{"compound": "potassium chloride (100)/silicon(100)", "method": "r²SCAN+rVV10 with HSE06 band edges", "valence band offset ΔE_v (positive if lower in Si) [eV]": -3.55, "conduction band offset ΔE_c (positive if lower in Si) [eV]": 1.93}
{"compound": "Cmc21 Ag2GeS3(100) on F-43m ThNiSn(110)", "method": "r²SCAN+rVV10", "interfacial work of separation [J m⁻²]": 1.98, "shortest interatomic distance across the interface [Å]": 2.24, "interfacial dipole energy [eV]": 1.83}
{"compound": "P63/mmc Ti2AlC(0001) on P4/nmm WO3(001)", "method": "r²SCAN+rVV10 with HSE06 band edges", "remark": "this method failed a lab check: a barrier's change between two metals on one substrate", "n-type barrier height [eV]": -1.00, "p-type barrier height [eV]": 2.67}
{"compound": "antimony selenide (100)/tantalum oxynitride (111) interface", "method": "r²SCAN+rVV10", "interfacial work of separation [J m⁻²]": 0.435, "shortest interatomic distance across the interface [Å]": 2.35, "interfacial dipole energy [eV]": -0.443}
{"compound": "zinc(0001)/molybdenum disilicide (110) interface", "method": "r²SCAN+rVV10", "interfacial work of separation [J m⁻²]": 2.23, "shortest interatomic distance across the interface [Å]": 2.66, "contact potential difference Φ(Zn) − Φ(MoSi2) [eV]": -0.0372}
{"compound": "tantalum nitride (10-11) [P-6m2] on zinc silicon arsenide (110), lattice match 2", "method": "r²SCAN+rVV10 with HSE06 band edges", "remark": "this method failed a lab check: a barrier's change between two metals on one substrate", "n-type barrier height [eV]": 1.12, "p-type barrier height [eV]": 0.575}
{"compound": "palladium(111) coating on titanium dioxide (101) (rutile structure)", "method": "r²SCAN+rVV10 with HSE06 band edges", "n-type barrier height [eV]": 0.817, "lab value": "Pd on TiO2: Schottky barrier for electrons = 0.67 eV (initial value in air, before hydrogen exposure)"}
{"compound": "indium(101)/calcium(111) interface", "method": "r²SCAN+rVV10", "interfacial work of separation [J m⁻²]": 1.54, "shortest interatomic distance across the interface [Å]": 3.11, "contact potential difference Φ(In) − Φ(Ca) [eV]": 0.804}
{"compound": "AlInP2(100) [zincblende (110)]/calcium selenide (100) interface", "method": "r²SCAN+rVV10", "interfacial work of separation [J m⁻²]": 0.383, "shortest interatomic distance across the interface [Å]": 2.97, "interfacial dipole energy [eV]": 0.903}
{"compound": "iridium oxide (100)/yttrium chromite (001) interface", "method": "r²SCAN+rVV10", "shortest interatomic distance across the interface [Å]": 1.91, "interfacial dipole energy [eV]": 1.90}
{"compound": "platinum(111)/Cu2CdSiS4(010) interface", "method": "r²SCAN+rVV10", "remark": "this method failed a lab check: work of separation", "interfacial work of separation [J m⁻²]": 1.45}
{"compound": "Pnma Ca2SiO4(100) on R3m GeTe(11-20)", "method": "r²SCAN+rVV10", "interfacial work of separation [J m⁻²]": 0.611, "shortest interatomic distance across the interface [Å]": 2.00, "interfacial dipole energy [eV]": -2.44}
{"compound": "Mo5Ge3(110)/aluminum arsenate (01-12) interface", "method": "r²SCAN+rVV10", "shortest interatomic distance across the interface [Å]": 2.23, "interfacial dipole energy [eV]": -1.76}
{"compound": "SrGa2Si2O8", "space_group": "Pnma", "method": "an estimate of the branch point (r²SCAN)", "E_CNL − E_V [eV]": 3.37}
{"compound": "potassium tetrachloropalladate(II) (001)/rubidium hydride (100) interface", "method": "r²SCAN+rVV10", "interfacial work of separation [J m⁻²]": 0.268, "shortest interatomic distance across the interface [Å]": 2.58, "interfacial dipole energy [eV]": -1.33}
{"compound": "nickel disilicide (110)/cubic germanium telluride (100) interface", "method": "r²SCAN+rVV10", "shortest interatomic distance across the interface [Å]": 2.40, "interfacial dipole energy [eV]": 0.291}
{"compound": "ruthenium(0001) coating on lithium oxide (110) (antifluorite structure)", "method": "r²SCAN+rVV10", "interfacial separation [Å]": 2.31}
{"compound": "BaPdS2(010)/sodium chloride (110), lattice match 2", "method": "r²SCAN+rVV10 with HSE06 band edges", "valence band offset ΔE_v (positive if lower in NaCl) [eV]": 2.88, "conduction band offset ΔE_c (positive if lower in NaCl) [eV]": -2.60}
{"compound": "TiGa3(101) on tin dioxide (101)", "method": "r²SCAN+rVV10 with HSE06 band edges", "remark": "this method failed a lab check: a barrier's change between two metals on one substrate", "n-type barrier height [eV]": -0.311, "p-type barrier height [eV]": 3.16}
{"compound": "SnS2 on InSe", "method": "r²SCAN+rVV10", "interlayer binding energy [meV/Å²]": 11.8, "interlayer spacing [Å]": 3.47, "interface dipole potential step [eV]": 0.00350}
{"compound": "titanium(0001)/CaGa4O7(110) interface, lattice match 2", "method": "r²SCAN+rVV10", "shortest interatomic distance across the interface [Å]": 1.99, "interfacial dipole energy [eV]": 1.36}
{"compound": "Gd3Si5/SiGe(100)", "method": "r2SCAN", "interface energy [J m⁻²]": 0.698}
{"compound": "dititanium oxide (0001)/copper(100) interface, lattice match 2", "method": "r²SCAN+rVV10", "interfacial work of separation [J m⁻²]": 4.19, "shortest interatomic distance across the interface [Å]": 2.52, "contact potential difference Φ(Ti2O) − Φ(Cu) [eV]": 0.105}
{"compound": "Sc5HfN6", "space_group": "C2/m", "method": "r2SCAN", "total magnetic moment per atom [μB per atom]": 0.00}
{"compound": "a-Al2O3 with an Al3Mg overlayer", "method": "r2SCAN", "remark": "a learned potential made the glass", "vacuum work function of the electrode cleaved from the insulator [eV]": 3.73, "ideal work of separation with unrelaxed surfaces [J m⁻²]": 1.65}
{"compound": "potassium fluoride (100)/bismuth oxyselenide (101) interface", "method": "r²SCAN+rVV10", "interfacial work of separation [J m⁻²]": 0.410, "shortest interatomic distance across the interface [Å]": 2.55, "interfacial dipole energy [eV]": -0.817}
{"compound": "Fm-3m Rb2O(110) on R-3m TlSbTe2(10-14)", "method": "r²SCAN+rVV10", "interfacial work of separation [J m⁻²]": 0.745, "shortest interatomic distance across the interface [Å]": 2.00, "interfacial dipole energy [eV]": -2.79}
{"compound": "ruthenium aluminide (100)/zinc metasilicate (010) interface", "method": "r²SCAN+rVV10", "shortest interatomic distance across the interface [Å]": 2.00, "interfacial dipole energy [eV]": -0.669}
{"compound": "bcc tungsten(111) on Te4O9(0001)", "method": "r²SCAN+rVV10 with HSE06 band edges", "remark": "this method failed a lab check: a barrier's change between two metals on one substrate", "n-type barrier height [eV]": 1.23, "p-type barrier height [eV]": 2.39}
{"compound": "zinc pyrovanadate (110)/lithium cyanamide (213) interface, lattice match 3", "method": "r²SCAN+rVV10", "interfacial work of separation [J m⁻²]": 0.806, "shortest interatomic distance across the interface [Å]": 1.91, "interfacial dipole energy [eV]": 0.398}
{"compound": "I4/mmm NbGa3(101) on R-3m B(11-20)", "method": "r²SCAN+rVV10 with HSE06 band edges", "remark": "this method failed a lab check: a barrier's change between two metals on one substrate", "n-type barrier height [eV]": 1.81, "p-type barrier height [eV]": 0.248}
{"compound": "Hg3S2Cl2(100)/titanium dioxide (100) [P42/mnm]", "method": "r²SCAN+rVV10 with HSE06 band edges", "valence band offset ΔE_v (positive if lower in TiO2) [eV]": 0.411, "conduction band offset ΔE_c (positive if lower in TiO2) [eV]": 0.113}